According to MS-B86bl, rhombohedral HfZrVSe₆ (space group No. 146) (remark: doubtful: it includes the strain energy of another functional's geometry) has a mixing energy relative to Zr₂VSe₆ and Hf₂VSe₆ in the R-3 structure of 4.311 meV/atom.